First-principles data

hexagonal Ba3BPO3 [#194] | DD-r²SCANH | calculated bandgap: 2.96 eV